When tetragonal NbAlSr2O6 (P4/mmm, tetragonal) is calculated with PET-OMat-S (machine-learned potential), the C44 is 105.2 GPa, the polycrystalline Poisson's ratio ν (Hill average) is 0.235, the vL (polycrystal) is 7.632 km s⁻¹, the isotropic aggregate VS is 4.492 km s⁻¹ and the Debye temperature from elastic constants is 639.3 K.
When rhombohedral NbTaLi2O6 (R3, rhombohedral) is calculated with DFT-PBEsol, the orientationally averaged effective hole mass (harmonic average) is 2.056 mₑ.
We ran DFT-PBE on 4H-SiC ((0001) biaxial strain, ε = +2%) and found that its out-of-plane strain ε⊥ for the (0001) orientation is -0.359 %.
When a 2D sheet of MoWTe4 (under an in-plane biaxial strain of +1.2%) is calculated with DFT-PBEsol, the orientationally averaged effective hole mass (harmonic average) is 0.515 mₑ, the E_strain is 3.136 meV/atom and the mean in-plane 2D stress (positive = tensile) is 1.283 N/m.
We ran DFT-PBE on hexagonal SiSn (P63mc, hexagonal) and found that its volume per atom is 28 A^3/atom.
When tetragonal PtIrNa8O8 (P4/m, tetragonal) (+1.2% [110] uniaxial strain) is calculated with PET-OMAD-S (machine-learned potential), the volume per atom is 13 A^3/atom.
When a 2D sheet of WSTe (under an in-plane biaxial strain of +0.5%) is calculated with DFT-PBE (remark: without LO-TO splitting), the highest-frequency Γ mode without LO–TO splitting is 381 cm^-1.
When rhombohedral In2Sc2YN5 (R-3m, rhombohedral) is calculated with RPBE (remark: doubtful: it includes the strain energy of another functional's geometry), the formation enthalpy is -0.8 eV atom⁻¹.